W(110)-(2×1)-O (θ = 1/2, 3-fold hollow sites), surface W atom (bonded to 2 O and 10 W, and to O of the adsorbate; 1.1 Å below the adsorbate-free surface's top heavy atom) beside the adsorbed product of the step MeOH → OMe* + H* (MeOH dissociates at a bond to H), surface coverage 0.88 nm⁻² by r2SCAN+rVV10 (remark: the product may have lower forms) → shortest bond length W-O 2.03 Å, longest bond length W-O 2.09 Å, shortest bond length W-W 2.69 Å, longest bond length W-W 3.17 Å, bond length W-O (to the adsorbate) 2.23 Å